DFT results

PBEsol + transition-state theory with r2SCAN vibrations run on Al vacancy on Al-terminated D513 Cu2Al3(0001), unreconstructed (remark: the same calculation in r2SCAN missed its lab check on pure metals' adatoms; another, rearranged cut of this plane is lower; this ideal face wouldn't be stable in equilibrium) finished: log10 D_defect (cm²/s) at 300 °C = -6.6, log10 of the surface-layer thickness–diffusivity product for mass transport (δD, cm^3 s^-1), 100 °C, at exact stoichiometry = -35.4, log10 of the surface-layer thickness–diffusivity product for mass transport (δD, cm^3 s^-1), 300 °C, at exact stoichiometry = -26.1, log10 of the surface-layer thickness–diffusivity product for mass transport (δD, cm^3 s^-1), 400 °C, at exact stoichiometry = -23.5
RPBE + transition-state theory with r2SCAN vibrations run on PdSi [Pnma], Si on Pd's site paired with one Pd vacancy (remark: the same calculation in r2SCAN missed its lab check on diffusion in compounds; a lower path may exist) finished: log10 of the defect diffusion coefficient along the b axis in cm²/s at 300 °C = -13.6
RPBE + transition-state theory with r2SCAN vibrations run on self-adatom on the (210) surface of face-centered cubic copper, unreconstructed (remark: the same calculation in r2SCAN missed its lab check; this ideal face wouldn't be stable in equilibrium) finished: log10 D_defect (cm²/s) at 300 °C, ∥ [001] = -6.8
RPBE + transition-state theory with r2SCAN vibrations run on Al2La [Fd-3m], Al-La divacancy (remark: the same calculation in r2SCAN missed its lab check on diffusion in compounds) finished: log10(D_defect / cm² s⁻¹) at 300 °C = -9.0
RPBE + transition-state theory with r2SCAN vibrations run on Al vacancy on Al/Pt-terminated fluorite PtAl2(110), unreconstructed (remark: the same calculation in r2SCAN missed its lab check on pure metals' adatoms; this ideal face wouldn't be stable in equilibrium) finished: log10 D_defect (cm²/s) at 300 °C, ∥ [-110] = -9.0, log₁₀ δD (surface mass transport, cm³/s, 100 °C, along [-110], stoichiometric) = -31.1, log₁₀ δD (surface mass transport, cm³/s, 300 °C, along [-110], stoichiometric) = -23.6, log₁₀ δD (surface mass transport, cm³/s, 400 °C, along [-110], stoichiometric) = -21.6
RPBE + transition-state theory with r2SCAN vibrations run on the Al vacancy on Al/Y-terminated D019 Al3Y(10-10), ideal cut, lowest-energy termination (remark: the same calculation in r2SCAN missed its lab check on pure metals' adatoms) finished: log10 D_defect (cm²/s) at 300 °C, ∥ [001] = -8.3, log₁₀ δD (surface mass transport, cm³/s, 100 °C, along [001], stoichiometric) = -33.9, log₁₀ δD (surface mass transport, cm³/s, 300 °C, along [001], stoichiometric) = -25.0, log₁₀ δD (surface mass transport, cm³/s, 400 °C, along [001], stoichiometric) = -22.5
r2SCAN + transition-state theory with r2SCAN vibrations run on gold adatom on the aluminum-terminated (001) face of AuAl in the P21/m structure, most stable ideal bulk termination, β = 92° cell setting (remark: this method missed its lab check on pure metals' adatoms; its lowest form is Al vacancy plus Al adatom plus Au adatom; a lower path may exist; this ideal face wouldn't be stable in equilibrium) finished: base-10 logarithm of the defect diffusion coefficient (cm²/s) across [010] at 300 °C = -11.0, common logarithm of the surface mass-transport product δD (cm³/s) across [010] in stoichiometric material at 100 °C = -27.2, common logarithm of the surface mass-transport product δD (cm³/s) across [010] in stoichiometric material at 300 °C = -21.2, common logarithm of the surface mass-transport product δD (cm³/s) across [010] in stoichiometric material at 400 °C = -19.5
RPBE + transition-state theory with r2SCAN vibrations run on nickel monovacancy on the mixed aluminum–nickel termination of CsCl-type NiAl(211), unreconstructed (remark: the same calculation in r2SCAN missed its lab check on pure metals' adatoms) finished: log10 D_defect (cm²/s) at 300 °C, ∥ [01-1] = -14.5, log₁₀ δD (surface mass transport, cm³/s, 100 °C, along [01-1], stoichiometric) = -33.2, log₁₀ δD (surface mass transport, cm³/s, 300 °C, along [01-1], stoichiometric) = -25.0, log₁₀ δD (surface mass transport, cm³/s, 400 °C, along [01-1], stoichiometric) = -22.7